Task: estimate the DFT-r2SCAN result for β-quartz silica (uniaxial [1-100] strain of +1.5%, laterally clamped) (remark: doubtful).
Answer: hole effective mass mh* harmonically averaged over directions 2.471 mₑ and energy difference ΔE with respect to the unstrained lattice 1.813 meV per atom

Q: What does DFT-PBEsol give for In3GaP4 in R3m?
A: The hole effective mass mh* harmonically averaged over directions is 0.135 mₑ.

Q: What does DFT-r2SCAN give for CdZnSSe in #156 (+1.5% (11-20) biaxial strain)?
A: The hole effective mass mh* harmonically averaged over directions is 0.392 mₑ, the energy difference ΔE with respect to the unstrained lattice is 3.134 meV per atom and the average of the two in-plane principal stresses (tension taken as positive) is 1.547 GPa.

Task: estimate the DFT-PBEsol result for a freestanding sheet of ZrTiSn2Se8.
Answer: hole effective mass mh* harmonically averaged over directions 0.626 mₑ

Task: estimate the rev-vdW-DF2 result for W2S3Te in #156 (uniaxial [1-100] strain of +1%, laterally clamped).
Answer: hole effective mass mh* harmonically averaged over directions 0.846 mₑ, energy difference ΔE with respect to the unstrained lattice 1.191 meV per atom and tension-positive uniaxial stress 2.078 GPa

Q: What does DFT-PBEsol give for Sr2MgWO6 (strontium magnesium tungstate) in #124 (remark: doubtful)?
A: The hole effective mass mh* harmonically averaged over directions is 1.363 mₑ.

Task: estimate the DFT (LDA) result for Na4SSe in #123 (+2% (001) biaxial strain).
Answer: hole effective mass mh* harmonically averaged over directions 0.742 mₑ, energy difference ΔE with respect to the unstrained lattice 3.504 meV per atom and average of the two in-plane principal stresses (tension taken as positive) 1.169 GPa

Q: What does DFT-PBEsol give for KLiS2 in #194?
A: The hole effective mass mh* harmonically averaged over directions is 0.734 mₑ.

Task: estimate the DFT-PBE result for PbZrO2Se in #123.
Answer: hole effective mass mh* harmonically averaged over directions 0.178 mₑ, shear modulus (VRH average) 50.43 GPa, VRH Young's modulus 129.5 GPa, c11 272.7 GPa and c12 102.7 GPa

Q: What does PBE+D3(BJ) give for Al2SeS in P-6m2?
A: The hole effective mass mh* harmonically averaged over directions is 0.510 mₑ, the shear modulus (VRH average) is 19.75 GPa, the VRH Young's modulus is 49.32 GPa, the c11 is 102.3 GPa and the c12 is 27.66 GPa.

Task: estimate the PW91 result for Ba3ZrTi2O9 in #65 (under uniaxial strain of +0.8% in the [100] direction) (remark: doubtful).
Answer: hole effective mass mh* harmonically averaged over directions 1.319 mₑ

Task: estimate the DFT-PBE result for WMo3Te8 in #25 (remark: doubtful).
Answer: hole effective mass mh* harmonically averaged over directions 1.515 mₑ